Simulation summary

Compound, Symmetry, Case, Theory, Average volume per atom [Å^3/atom]
SmCo2Al3, P6/mmm, +1% biaxial strain in the (0001) plane, SevenNet-l3i5 (machine-learned potential), 16